Simulation summary

Within DFT-r2SCAN, ScCu2Ge2 (#139) is found to have a net magnetization of 0.0 μB/atom.

MnFeO2(OH)2 (#31) was studied in DFT-r2SCAN, where its net magnetization equals 0.0 μB/atom.

Within DFT-r2SCAN, Rh2InAl (#225) is found to have a net magnetization of 0.0 μB/atom.

Within r2SCAN+rVV10, CsFeF3 (#12) is found to have a net magnetization of 0.4 μB/atom. As measured, CsFeF3 (6H hexagonal perovskite, P63/mmc) has a saturation moment per atom of 0.262 μB (4.2 K).

Ac2CdO2S2 (#115) was studied in DFT-r2SCAN, where its net magnetization equals 0.0 μB/atom.

CaCdSi (#62) was studied in r2SCAN+rVV10, where its net magnetization equals 0.0 μB/atom.

Within r2SCAN+rVV10, Cs2Re2Se5 (#167) is found to have a net magnetization of 0.0 μB/atom.

Cs6FeMo2O10 (#1) was studied in DFT-r2SCAN, where its net magnetization equals 0.0 μB/atom.

Within r2SCAN+U, K2Ni2TeO6 (#63) is found to have a net magnetization of 0.0 μB/atom.

Within DFT-r2SCAN, half-Heusler TiPtSn (#216) (spin polarization neglected) is found to have a net magnetization of 0.0 μB/atom.

Within r2SCAN+rVV10, CsCoSnO4 (Pmmn) is found to have a net magnetization of 0.0 μB/atom.

Within DFT-PBE, low-temperature orthorhombic NaCN (#59) is found to have a net magnetization of 0.0 μB/atom.

Within DFT-PBE, La3ScAs5 (#193) is found to have a net magnetization of 0.0 μB/atom.

ZrNb3 (#225) was studied in DFT-r2SCAN, where its net magnetization equals 0.0 μB/atom.

Within DFT-r2SCAN, Mg2ScRuO6 (Pc) is found to have a net magnetization of 0.0 μB/atom.

KTlCl4 (#88) was studied in DFT-r2SCAN, where its net magnetization equals 0.0 μB/atom.